Simulation summary

* additional vanadium atom in the amorphous Ta39Al14N47 matrix, relaxed from the largest voids, mean over sites: PBEsol on r²SCAN geometries (remark: the same calculation in r2SCAN missed its lab check; a learned potential made the glass; single hops understate the barrier to diffusion) lowest barrier for a single hop 1.29 eV, dissolution energy at the saddle point of the lowest-barrier hop, relative to bulk V 1.96 eV
* β-phase ZrF4(100), ligand transfer F* + Al(C2H5)3 → C2H5* + AlF(C2H5)2, which hands C2H5 to a top Zr atom (originally bonded to 6 F), 1.54 nm² cell: rev-vdW-DF2//r²SCAN+rVV10 (remark: r2SCAN+rVV10 missed its lab check on barriers; a higher saddle may lie on the way; a lower path may exist; the product has a lower form) E_a,overall (largest rise from any state to a later one, incl. desorption) 2.05 eV
* Ta substituting for Ti at the coherent interface of C54 TiSi2(001) with O-terminated α-quartz SiO2(0001), one solute atom per 0.59 nm², matched at 1:1 surface cells, rotated by 0.1°, SiO2 strained by -2.9% and -3.4%, with a the shortest axis and c the longest: r2SCAN (remark: not checked against measurements; an idealized interface, with no sites tried inside the SiO2) E_seg at the most stable segregation site, relative to a substitutional site in bulk TiSi2 (negative if bound) 0.13 eV
* Zr substituting for Hf at the (110) twin boundary in monoclinic HfO2, charge 0, one solute atom per 1.15 nm²: r2SCAN (remark: not checked against measurements; the cut leaves faces that lie above the crystal's plain ones) Rice-Wang embrittlement energy per solute atom, signed negative for embrittlers and positive for cohesion enhancers, solute at its lowest-energy site on either fracture surface -0.16 eV, change in work of separation per unit area (solute at its most stable site on either fracture surface) -0.02 J/m2, FS segregation energy of the solute from a substitutional site in bulk HfO2, minimum-energy site on either fracture surface (negative = bound) -0.19 eV
* Al(C2H5)3 adsorbed on the mixed aluminum/iridium-terminated (110) face of IrAl already covered with 3.9 C2H5 species per square nanometer, 1.02 nm² cell: RPBE//rev-vdW-DF2 (remark: the same calculation in rev-vdW-DF2 missed its lab check on clean surfaces; an adsorbed state may be short-lived; it may split as it lands; a bond is so stretched that an adsorbate may be little more than its pieces) adsorption energy relative to that on the clean surface (positive = destabilized) 1.96 eV
* LaF3(0001), top La atom (originally bonded to 9 F) carrying 2 CH3CN, 1.33 nm² cell: r²SCAN+rVV10 (remark: a state may be metastable) atomic charge of La from Bader analysis 2.39 e, total ligand charge from Bader analysis 0.07 e, La atom outward displacement 0.04 angstrom, minimum bond length of the La atom to the surface 2.38 angstrom, residual coordination number of the La atom to the surface 8
* clean TiN(100) surface, ordered monolayer of the carboxylic acid C8H8O2 (R-COOH → RCOO* + ½ H2, R = benzyl), 3.74 molecules per nm², 1 per cell: optB88-vdW on rev-vdW-DF2 geometries (remark: not checked against measurements) ΔE_rxn per molecule (vs uncoated surface + gas, negative if favourable) -2.95 eV
* amorphous In-Zn-O with In:Zn = 2:1, In atom (bonded to 6 O; 3.37 Å from the defect) at an O vacancy (charge +2; the missing O was bonded to 3 In; nearest metals In at 2.0 Å, In at 2.0 Å, In at 2.2 Å, In at 3.4 Å and In at 3.4 Å): LAK on r²SCAN geometries (remark: such values missed their lab check, which had only other elements; a learned potential made the glass) ¹¹⁵In C_Q 243 MHz
* cubic Zn7MgSe8 [F-43m], Sr_Mg defect, an ordered alloy: HSE06 only stable charge state 0.00 e
* non-crystalline In–Ga–Zn oxide with [In]:[Ga]:[Zn] = 3:2:1, In atom (bonded to 6 O at 2.09 to 2.40 Å), defect-free, quenched sample 5: LAK on r²SCAN geometries (remark: such values missed their lab check, which had only other elements; a learned potential made the glass) ¹¹⁵In C_Q -154 MHz
* wurtzite aluminum nitride, Ca_Al-Y_Al pair, charge +1, spin 1, about Cs symmetry, nucleus: Y with 5 N at 2.13 to 2.96 Å, part of the defect, 4.67 Å from the atom with the most spin: DD-PBE0 on HSE06 geometries (remark: the isotropic part lacks core polarization) isotropic HFCC of ⁸⁹Y 0.11 MHz, A_dip(⁸⁹Y) (A∥ = A_iso + 2A_dip) -0.06 MHz
* (0001)-oriented beta-Si3N4 with surface concentrations of 6.0 NH2/nm2 and 6.0 NH/nm2, reaction N-H* + SiBr4 → N-SiBr3* + HBr (first ligand exchange), 1.50 nm² cell: RPBE//r²SCAN+rVV10 (remark: not checked against measurements) initial-state adsorption energy ΔE_ads (negative if energetically favourable) 0.27 eV, ΔE_rxn (separated reactants → separated products) 0.41 eV, energy of the adsorbed products relative to the separated reactants, prior to desorption 1.29 eV
* HZO (HfZrO4) [Pc], Si_Hf-V_O pair, polar orthorhombic phase, Hf and Zr in alternate (001) planes, charge -1, spin 1/2, on the O site with 2 Hf and 1 Zr at a mean 2.11 Å, about C1 symmetry, nucleus: O with 1 Si at 1.72 Å and 2 Zr at 2.09 to 2.22 Å, 1.72 Å from the atom with the most spin: DD-PBE0 on HSE06 geometries isotropic ¹⁷O hyperfine constant A_iso -6.25 MHz, anisotropic ¹⁷O hyperfine coupling constant b (A∥ = a + 2b) -4.12 MHz, ¹⁷O nuclear quadrupole coupling e²Qq/h -3.43 MHz, ∫(ρ↑ − ρ↓) dV over the atom's Voronoi cell 0.043 electrons
* (SH + H)/Ge(100)-(2×1) (one pair per dimer, all SH on one side of the row), surface S atom (bonded to Ge, and to W of the adsorbate; 0.1 Å above the adsorbate-free surface's top heavy atom) beside the adsorbed product of the step S-H* + WF6 → S-WF5* + HF, coverage 0.78 per nm²: r²SCAN ΔSCF on r²SCAN+rVV10 geometries (remark: its lab check passed, but had no case like this; the product may have lower forms; less sure, as electrons probably drifted into a level that the hole pulls down) S 2p3/2 core-level binding energy (CLBE, from the surface's pre-adsorption vacuum level, aligned to one measured peak) 166.88 eV
* gaseous NiCl2(thf), name: dichloro(tetrahydrofuran)nickel: G0W0@ωB97X-D3(BJ)//ωB97X-D3(BJ) (remark: not checked against measurements) E_B of occupied level 25 (numbered from the HOMO, degenerate levels grouped) 15.3 eV, E_B of occupied level 26 (numbered from the HOMO, degenerate levels grouped) 15.3 eV, E_B of occupied level 27 (numbered from the HOMO, degenerate levels grouped) 15.3 eV, E_B of occupied level 28 (numbered from the HOMO, degenerate levels grouped) 15.4 eV, E_B of occupied level 29 (numbered from the HOMO, degenerate levels grouped) 16.0 eV, E_B of occupied level 30 (numbered from the HOMO, degenerate levels grouped) 16.1 eV
* hexagonal tantalum diboride (TaB2) [P6/mmm], diffusion of interstitial W: RPBE on r²SCAN geometries (remark: not checked against measurements) activation energy for migration within the (001) plane 1.97 eV, upper limit on the migration energy for diffusion in all three dimensions 3.55 eV, highest saddle-point energy along the W diffusion path relative to bulk W 11.65 eV, ΔE (true interstitial − most stable form, on a host atom's site) 0.45 eV, activation energy for migration as a true interstitial, with no stop on a host atom's site 2.89 eV